First-principles data

compound; space group; case; functional; remark; result; measured
Ga6AlAs6Sb; Cm; -0.8% (001) biaxial strain; PET-OMat-S (machine-learned potential); -; "energy difference ΔE with respect to the unstrained lattice 1.056 meV atom⁻¹; mean in-plane normal stress in the tension-positive convention -0.885 GPa"; -
Pt8In2As; P4/mmm; -; PET-OMAD-S (machine-learned potential); -; formation energy from the elements -0.34 eV/atom; -
MoIrSi; F-43m; -; MACE-MPA-0 (machine-learned potential); without LO-TO splitting; ω_max(Γ) 270 cm⁻¹; -
Ga3AlP4; Amm2; -0.75% (001) biaxial strain; PBEsol; -; "cell parameter a 3.823 angstrom; b-axis lattice constant 7.644 angstrom; c 10.96 angstrom; density ρ 3.733 g/cm3; mean distance to the closest neighbouring atom 2.350 angstrom; smallest first-neighbour distance of aluminum 2.353 angstrom"; -
Nd4Fe16B3C; P-6m2; -; PBE; 4f levels left out; calculated band gap on the k-point mesh, which may exceed the true gap (0 if below 0.1 eV) 0.00 eV; -
InGaAs2; Pmm2; -; MACE-MPA-0 (machine-learned potential); -; average volume per atom 26.8 Å³ per atom; -
V2W3C; P4132; -; PBE; -; largest local magnetic moment (spin contribution) 0.000 μB; -
KLiH2Te2; Pm; -1.6% strain applied along the [001] axis; optB88-vdW; -; hole eff. mass (directional harmonic avg.) 0.777 m₀; -
IrPtGe2; Pmn21; P = 6 GPa; PBEsol; -; density of states within about 0.2 eV of the Fermi energy 0.145 states/eV per atom; -
CsMnCrF6; Imma; -; PBE+U; -; "cell parameter a 7.542 angstrom; b-axis lattice constant 7.628 angstrom; c 10.78 angstrom"; -
B3AlP4; Cm; -; HSE06@PBE; -; calculated bandgap energy 1.24 eV; -
RuCo3Si4; R3; (0001)-plane biaxial strain: +2%, cell clamped out of plane; PBEsol; -; magnetic moment 0.11 μ_B/atom; -
Al2B2N3Sb; Amm2; P = 8 GPa; PET-MAD-S 1.6 (machine-learned potential); doubtful: it relaxed to a cell whose proportions differ from the given one's by over 8%; average volume per atom 12.9 Å³ per atom; -
TaNb4VN6; P-6; +2% uniaxial strain along [1-100]; LDA; -; density of states within about 0.4 eV of the Fermi energy 0.230 states/eV per atom; -
tungsten hexachloride; Im-3m; -; r²SCAN+rVV10; -; formation energy from the elements -1.03 eV/atom; WCl6 (R-3): formation enthalpy = -593.7 kJ/mol, or -0.879 eV/atom (298.15 K)
HfOsSi; P-62m; +2.4% strain applied along the [11-20] axis; r2SCAN; -; "energy difference ΔE with respect to the unstrained lattice 8.667 meV atom⁻¹; uniaxial stress (tension positive) 7.381 GPa"; -